Computed values

With r2SCAN+U, we obtain for CdMn2O3 [Cc] a ΔHf of -1.72 eV per atom.